BaCdTiSe4 [P2_1/m]
functional: EV93
remark: doubtful
electron effective mass m*: 2.73 m_0

InB3NP3 [Pm], at 12 GPa
functional: r2SCAN
reflectance at 589 nm: 44.38 %
refractive index at 193 nm: 2.122
extinction coefficient k at 193 nm: 2.269

CoNiCu3 [Imm2]
functional: r2SCAN
net magnetization: 0.43 μ_B/atom

PbHg2Se2Te [Immm], in the PbCd2Se2Te lattice
functional: PBEsol
electronic density of states near the Fermi level (within about 0.2 eV): 0.313 states/eV per atom

Cu2CdSe4 [I4_1/a]
functional: vdW-DF-cx
volume per atom: 21.0 Å³/atom

In2Sn7 [P-31m]
functional: vdW-DF-cx
remark: doubtful: it includes the strain energy of another functional's geometry
formation energy from the elements: -0.02 eV per atom

C6H5FN2S2 [P2_1/c]
functional: rVV10
incompressibility: 14 GPa

Rh8Ge [I4/mmm]
functional: PBEsol
computed VBM–CBM gap: 0.00 eV